{"formula": "CaZn₂Ge₂", "sg": "I4/mmm", "xc": "r²SCAN", "density [g/cm³]": 5.47}
{"formula": "SnW(PO₄)₂", "sg": "C2/m", "xc": "r2SCAN+U", "density [g/cm³]": 5.10}
{"formula": "Pb(AsF₆)₂", "sg": "P4̄m2", "xc": "r2SCAN+rVV10", "density [g/cm³]": 4.31}
{"formula": "Pd₄Se", "sg": "Fdd2", "xc": "r²SCAN", "density [g/cm³]": 10.5, "experimental value": "Pd4Se (P-421c): density = 10.74 g/cm³ (pycnometry)"}